1. a-InGaZnO$_4$ model prepared by cooling at 3 K/ps, O atom (bonded to 2 In and 2 Zn; 3.14 Å from the defect) at an O vacancy (charge 0; the missing O was bonded to 2 In and 1 Zn; nearest metals In at 1.8 Å, In at 1.9 Å, Zn at 2.0 Å, Ga at 3.0 Å and Zn at 3.4 Å): r²SCAN (remark: not checked against measurements; a learned potential made the glass; with the core hole its sign may differ) initial-state O 1s core-level shift (CLS) from the mean O binding energy in the defect-free film 0.21 eV, O 1s BE shift (initial state only, same atom, defective minus pristine) -0.13 eV